Computed values

a single Pt adatom at an A step (with a square microfacet) of Al(111)
functional: r2SCAN+rVV10
remark: this method missed its lab check on barriers; the adatom is metastable, as it's lower once it enters or rearranges the surface; it may sink or react before it hops
migration barrier on the upper terrace, by hopping: 0.132 eV
Ea for hopping along the step foot: 0.685 eV

a single Sn adatom at a close-packed step of Au(100)
functional: r2SCAN+rVV10
remark: this method missed its lab check on barriers
migration barrier on the upper terrace, by hopping: 0.746 eV
Ea for hopping along the step foot: 0.395 eV
activation energy for hopping down over the step edge, starting at the upper edge: 0.917 eV
Ehrlich-Schwoebel (ES) barrier, hopping mechanism, as descent saddle minus terrace saddle: 0.164 eV
push-out barrier for step descent, from the upper edge: 0.646 eV
additional step-edge barrier for exchange descent, taken as descent saddle energy minus terrace saddle energy: -0.107 eV

single Nb atom adsorbed at the B step edge (triangular microfacet) of Rh(111)
functional: PBEsol
remark: the same calculation in r2SCAN+rVV10 missed its lab check on barriers; the adatom is metastable, as it's lower once it enters or rearranges the surface
migration barrier on the upper terrace, by hopping: 0.388 eV
Ea for hopping along the step foot: 0.434 eV
activation energy for hopping down over the step edge, starting at the upper edge: 0.625 eV
Ehrlich-Schwoebel (ES) barrier, hopping mechanism, as descent saddle minus terrace saddle: 0.882 eV
push-out barrier for step descent, from the upper edge: 0.028 eV
additional step-edge barrier for exchange descent, taken as descent saddle energy minus terrace saddle energy: 0.285 eV